Computed values

tetragonal PtCuBe2 in I4/mmm was studied in r2SCAN meta-GGA, where its volume equals 11 Å³ per atom.

hexagonal Ca2GaGe3 in P6_3mc was studied in r2SCAN meta-GGA, where its volume equals 23 Å³ per atom.